Calculated properties

Within DFT-LDA, GaAlAsBi in P3m1 (remark: without LO-TO splitting) is found to have a highest phonon wavenumber at q = 0 (without LO–TO splitting) of 317 cm-1. SrCaZn in P4/nmm was studied in DFT (PBEsol), where its N(E) within ~0.2 eV of E_F equals 1.211 states/eV per atom, its Voigt–Reuss–Hill shear modulus equals 8.63 GPa, its VRH Young's modulus equals 23.01 GPa, its second-order elastic constant C11 equals 29.04 GPa, its second-order elastic constant C12 equals 21.86 GPa and its second-order elastic constant C13 equals 16.58 GPa. TiSnS4 in I-4 was studied in TASK, where its calculated E_gap equals 1.6 eV. Within HSE06 hybrid DFT, Co2Zn2Ge in P-3m1 (-2.4% [11-20] uniaxial strain) is found to have a N(E) within ~0.2 eV of E_F of 0.381 states/eV per atom, an E_strain of 4.322 meV atom⁻¹ and an applied uniaxial stress (σ > 0 for tension) of -3.986 GPa. Within MS2, TiAsH in F-43m is found to have an E_form of 0.0 eV atom⁻¹. Within GFN1-xTB (tight binding), Ga4P2AsSb in P3m1 is found to have a Voigt–Reuss–Hill shear modulus of 27.67 GPa, a VRH Young's modulus of 72.31 GPa, a second-order elastic constant C11 of 99.96 GPa, a second-order elastic constant C12 of 49.93 GPa, a second-order elastic constant C13 of 32.41 GPa and a second-order elastic constant C33 of 132.3 GPa. Hf3S5Se in Cm was studied in r2SCAN+D3(BJ), where its hole effective mass (harmonic mean over directions) equals 0.474 m0. ordered Al0.5In0.5Te in I222 was studied in DFT-LDA, where its average volume per atom equals 28 Å^3/atom.